According to DFT (r2SCAN), tetragonal BaCu2O4 (I41/a) has an electron Fröhlich coupling constant of 3.05, a stabilisation energy of the electron polaron of 105 meV and a mean LO phonon frequency ωLO of 33 meV. According to r²SCAN and r²SCAN+rVV10, trigonal Cs2LiScI6 (P-3m1) has a static εr of 8.4. According to r²SCAN+rVV10, orthorhombic SrCaCdP2 (Cmc21) (evaluated at temperature T = 600 K) has a frequency ω at which the normalized cumulative κL of 100 nm grains reaches 50% of 50 cm-1 and a frequency ω at which the normalized cumulative κL of 100 nm grains reaches 90% of 162 cm-1. At the hybrid DFT (HSE06) level, Gd3Bi5O12 (I-43m) shows an electronic part of the relative permittivity (εel) of 4.64, an optical index n of 2.15, a birefringence δ of 0.000, an electronic zero-frequency reflectivity R(0) of 0.134 and an electronic polarizability of 44.4 Å³ per formula unit.